DFT results

Compound & Space group & Theory & top Γ-point phonon frequency ν$_{max}$ with the long-range dipole-dipole (LO-TO) correction [1/cm] & Wavenumber of the LO mode at the zone centre [1/cm] & observed \\
\hline
rock-salt calcium monosulfide & - & HSE06 & 349 & 349 & zone-centre LO phonon 342 cm⁻¹ \\
rock-salt NaCl & Fm-3m & RPBE & 234 & 234 & zone-centre LO phonon 264 cm⁻¹ (NaCl structure, 80 K, inelastic neutron scattering) \\